orthorhombic MgBe3Se4 [Pmn2_1] was studied in r²SCAN+rVV10, where its net moment equals 0.00 μB/atom.
hexagonal SnTe [P6_3mc] was studied in r²SCAN+rVV10, where its net moment equals 0.00 μB/atom.
Within vdW-DF-cx, rhombohedral BiScO3 [R-3] is found to have a net moment of 0.00 μB/atom.
Within r²SCAN+rVV10, cubic CdSeS [P2_13] is found to have a net moment of 0.00 μB/atom.
orthorhombic DyTiO2N [Pna2_1] was studied in MS2 (remark: 4f moments left out), where its net moment equals 0.00 μB/atom.
hexagonal Y3Ga8C6 [P6/mmm] was studied in rev-vdW-DF2, where its net moment equals 0.00 μB/atom.
Within r²SCAN, monoclinic ZnAl3ZrN5 [P2_1] is found to have a net moment of 0.00 μB/atom.
orthorhombic CsNa8Br [Amm2] was studied in optB86b-vdW, where its net moment equals 0.00 μB/atom.
Within HSE06, orthorhombic BeAl2SnO6 [Pnma] is found to have a net moment of 0.00 μB/atom.
rhombohedral Ge3W2O12 [R-3c] was studied in r²SCAN, where its net moment equals 0.00 μB/atom.
Within r²SCAN, tetragonal ErYSe2 [P4/mmm] (remark: 4f moments left out) is found to have a net moment of 0.00 μB/atom.
Within r²SCAN, hexagonal Zr5Pb3 [P6_3/mcm] is found to have a net moment of 0.00 μB/atom.
orthorhombic LaSn3 [Cmcm] was studied in LDA, where its net moment equals 0.00 μB/atom.
Within r²SCAN+U, V2Si4O11 [P1] is found to have a net moment of 0.00 μB/atom.
rhombohedral Pb2AsS [R-3m] was studied in r²SCAN+rVV10, where its net moment equals 0.00 μB/atom.
hexagonal NiP [P6_3/mmc] was studied in r²SCAN, where its net moment equals 0.00 μB/atom.
Within r²SCAN, monoclinic Zr2Mo2C3 [C2/m] is found to have a net moment of 0.00 μB/atom.
Within r²SCAN, cubic Cu12Al3Si4 [I-43d] is found to have a net moment of 0.00 μB/atom.
Y5Ge3 [P63/mcm] was studied in r²SCAN, where its net moment equals 0.00 μB/atom.
Ca3Cu5O8 [P4/mmm] was studied in r²SCAN+U (remark: the magnetic order is undecided), where its net moment equals 0.06 μB/atom.
Within r²SCAN, TiNbVO6 [Pc] (remark: the magnetic order is undecided) is found to have a net moment of 0.22 μB/atom.
CsFe4Se4 [Amm2] was studied in r²SCAN, where its net moment equals 0.00 μB/atom.
monoclinic LiVO3 was studied in r²SCAN+rVV10, where its net moment equals 0.00 μB/atom.
tetragonal Na4ScAs [P4/nmm] was studied in r²SCAN, where its net moment equals 0.00 μB/atom.
Na4Cu2TiSnO8 [P-1] was studied in r²SCAN+U (remark: the magnetic order is undecided), where its net moment equals 0.12 μB/atom.
Within PBEsol, Li2GaNb3O10 [I-4m2] is found to have a net moment of 0.00 μB/atom.
tetragonal SrNiBN [P4/nmm] was studied in r²SCAN, where its net moment equals 0.00 μB/atom.
tetragonal Ni2W(CN)8 [I4/mcm] was studied in r²SCAN, where its net moment equals 0.00 μB/atom.
Within rev-vdW-DF2, monoclinic Pb2BiAuS4 [Cm] is found to have a net moment of 0.00 μB/atom.
Within r²SCAN, orthorhombic TiIr [Cmmm] is found to have a net moment of 0.00 μB/atom.
Within r²SCAN+rVV10, CaHgPo2 [R-3m] is found to have a net moment of 0.00 μB/atom.
CsKMgCl4 [Pnma] was studied in r²SCAN, where its net moment equals 0.00 μB/atom.